DFT results

formula & symmetry & system & theory & remark & electron work function [eV] & measured \\
\hline
Ni$_{3}$Pt & C2/m & (100) surface plane, 8.5 Å film & r²SCAN & - & 4.95 & - \\
Cu3Al & Pmmn & (001) surface, 13.7 Å film & r²SCAN & - & 4.49 & - \\
TiFeB2 & Pmn21 & (100) surface, 9.1 Å film & GGA-PBE & not the ground state & 4.14 & - \\
ordered RuGe$_{0.5}$Si$_{0.5}$ & P2$_{1}$ & (100) surface plane, 4.8 Å film & GGA-PBEsol & - & 4.70 & - \\
Pt2Mo-type VNi2 & Immm & (010) surface, 5.3 Å film & GGA-PBE & - & 4.49 & - \\
beta-molybdenum monoboride & Cmcm & (001) surface plane, 6.1 Å film & GGA-PBEsol & - & 4.37 & - \\
hcp rhenium & P6$_{3}$/mmc & (11$\bar{2}$0) surface plane, 4.1 Å film & r²SCAN & - & 4.44 & work function = 5.08 eV (single crystal, (11-20) face, clean surface, field emission) \\
α-ThSi2-type LaSi2 & I41/amd & (100) surface, 8.5 Å film & GGA-PBE & - & 3.46 & - \\
B27 titanium monosilicide & - & (100) surface plane, 6.5 Å film & LDA & - & 2.90 & - \\
NbTaCN & R3m & (11$\bar{2}$0) surface plane, 7.8 Å film & GGA-PBEsol & - & 3.96 & - \\
tetragonal molybdenum dioxide & - & (001) surface plane, 6.4 Å film & GGA-PBEsol & - & 4.51 & MoO2 (P21/c): work function = 5.9 eV (photoemission spectroscopy) \\
SnHgTi$_{2}$ & Pmmm & (110) surface plane, 4.8 Å film & r²SCAN & - & 4.34 & - \\